formula	symmetry	system	theory	remark	result
Ba4CoCuO6	C2/m	-	HSE06	-	ω_max(Γ) of the simulation cell 628.5 1/cm; maximum site-projected spin moment 1.796 μB
GeSn2Te2Se	C2	-	HSE06	doubtful	orientationally averaged effective hole mass (harmonic average) 0.098 mₑ
Al5GaSn	P4/mmm	-	OFR2	-	electronic density of states near the Fermi level (within about 0.2 eV) 0.413 states/eV per atom
Hg4S3Se2Zn	R3m	-	Stillinger-Weber (force field)	-	elastic tensor component C44 21.90 GPa; ν_VRH 0.334; longitudinal wave velocity of the polycrystalline aggregate 3.658 km/s; polycrystalline transverse sound velocity 1.825 km/s; θD^el 207.9 K
Mn10PbSi	C2/m	-	PBEsol	doubtful	longitudinal wave velocity of the polycrystalline aggregate 5.979 km/s; polycrystalline transverse sound velocity 3.240 km/s; θD^el 473.2 K
Ti4NiPd	Cmmm	-	PBEsol	-	ΔEf -0.37 eV per atom
CuGa2HfPd	I-4m2	at the lattice parameters of HfPdCuSi2	r²SCAN	-	electronic density of states near the Fermi level (within about 0.2 eV) 0.582 states/eV per atom
Mo3V5	Pmm2	-	PBEsol	-	K0 227 GPa